At the PET-OMat-S+D3(BJ) (machine-learned potential) level, a neutral I vacancy (site 1 of 2) in AgI in P63mc (32-atom cell, I-rich) shows an energy of formation of 2.81 eV.
According to HSE06, the (010) surface of Al2AsSb in R-3m, rhombohedral (9.5 Å film) has a calculated electronic band gap of 0.00 eV.